Computed values

compound, space group, case, method, remark, result, lab value
calcium orthovanadate, C2, lattice fixed to that of Sr3V2O8, GGA-PBEsol, -, calculated energy gap 3.44 eV, "unstrained Ca3V2O8 (R3c): optical gap 3.5 eV (fundamental absorption boundary, optical absorption)"
BaSrCo2O6, P-6m2, -, r²SCAN, -, average volume per atom 12.4 Å^3/atom, -
RbLuTe2, P63/mmc, -, MACE-MPA-0 (machine-learned potential), -, formation enthalpy -1.37 eV/atom, -
TaRh2, Immm, -, GGA-PBEsol, -, average volume per atom 14.8 Å^3/atom, -
Sn2BiSbTe5, P1, P1 order with 67% unlike pairs, PET-OMat-S (machine-learned potential), -, incompressibility 25 GPa, -
Co3Al4, I4/mmm, (001) plane strained biaxially by -0.75%, MEAM (force field), doubtful: it relaxed to a cell whose proportions differ from the given one's by over 8%, average volume per atom 12.5 Å^3/atom, -
WTeO6, P-3, -, SCAN, -, energy at which optical absorption first reaches 10 per micrometre 2.872 eV; reflectivity R(λ = 589 nm) 21.74 %; refractive index at 589 nm 2.747; extinction coefficient at 589 nm 0.002; refractive index at 193 nm 1.254; extinction coefficient at 193 nm 0.941, -
MnNi2In3, P4/mmm, at 3 GPa, GGA-PBEsol, -, calculated energy gap 0.00 eV, -
Ca6In2O, Fm-3m, -, SCAN+rVV10, -, density of states N(E) averaged over approximately EF ± 0.2 eV 1.012 states/eV per atom, -
V5Se2S2, C2/m, -, r²SCAN+D3(BJ), -, density of states N(E) averaged over approximately EF ± 0.2 eV 0.646 states/eV per atom, -
Sc6InBAl4N12, Cm, -, PET-OMAD-S+D3(BJ) (machine-learned potential), -, minimum optical phonon frequency ω_min at the Γ point (imaginary modes negative) -457.4 cm⁻¹, -
InNbS3, P21/m, "+1% (100) biaxial strain, out-of-plane dimension fixed", rev-vdW-DF2, -, density of states N(E) averaged over approximately EF ± 0.2 eV 0.202 states/eV per atom; E(ε) − E(0) 1.460 meV per atom; average in-plane stress (σxx + σyy)/2 (tensile > 0) 1.315 GPa, -
ordered Ta1.5Nb0.5Ru, C2/m, -, DFT-LDA, -, density of states N(E) averaged over approximately EF ± 0.4 eV 0.829 states/eV per atom, -
HfFeAl5, P4/mmm, at 2.5 GPa, HSE, -, calculated energy gap 0.00 eV, -
Sb2S2Se, R3m, -, vdW-DF, -, average volume per atom 28.6 Å^3/atom, -
Ca2CrO3Br, P4/nmm, -, r²SCAN+D3(BJ), not the ground state; doubtful, conduction-band effective mass 2.03 m₀, -
Zr2O, P-3m1, -, r²SCAN, -, mass density 6.824 g cm⁻³; ⟨dNN⟩ 2.321 Å; lattice parameter along the a axis 3.275 Å; cell length c 5.200 Å; mean distance between the zirconium site and the 3 closest atoms 2.321 Å, -
FeCo3Al2, P4/mmm, -, GGA-PBEsol, -, minimum optical phonon frequency ω_min at the Γ point (imaginary modes negative) 158.7 cm⁻¹, -
CS2, R-3c, -, HSE06+D3(BJ), doubtful: it includes the strain energy of another functional's geometry, formation enthalpy 0.28 eV/atom, -
pentavanadium octasulfide, C2/m, (100) plane strained biaxially by +1%, HSE, -, calculated energy gap 0.82 eV, -
RbCaSbBr6, P-31c, -, GW (G0W0@r²SCAN), -, calculated energy gap 5.18 eV, -
Sr2RuS4, I4/mmm, -, SCAN, doubtful: it includes the strain energy of another functional's geometry, formation enthalpy -1.33 eV/atom, -
germanium diselenide, Fdd2, strained +3.6% in shear between [100] and [010], GGA-PBEsol, -, calculated energy gap 1.36 eV, unstrained GeSe2 (amorphous): optical gap 2.25 eV
GaAlBSb3, Cc, "ordered, space group P1, 71% unlike pairs", GGA-PBEsol, -, calculated energy gap 0.51 eV, -
PdPtAgZn, I4/mmm, -, vdW-DF2, -, density of states N(E) averaged over approximately EF ± 0.2 eV 0.319 states/eV per atom, -
YPo, R-3m, -, DFT-LDA, -, density of states N(E) averaged over approximately EF ± 0.4 eV 0.678 states/eV per atom, -
ordered SnSe0.5Te0.5, -, 2D form, vdW-DF3-opt2, -, hole effective mass (harmonic mean over directions) 0.125 m₀, -
Ti3S4SeTe, P3m1, -, r²SCAN+D3(BJ), -, mass density 4.269 g cm⁻³; ⟨dNN⟩ 2.482 Å; lattice parameter along the a axis 3.473 Å; cell length c 17.81 Å; mean distance between the titanium site and the 6 closest atoms 2.498 Å, -
CrPt4Ni3, I4/mmm, uniaxial strain ∥ [001]: -2.4%, TM, -, net spin moment 0.56 μB per atom, -
LiNiNO4, Pnma, -, PBE+U, -, net spin moment 0.29 μB per atom, -
Ti2Pt6B, Fm-3m, -, GGA-PBEsol, -, average volume per atom 14.4 Å^3/atom, -
MgAg2GeSe4, Fmm2, -, HSE, -, calculated energy gap 1.18 eV, -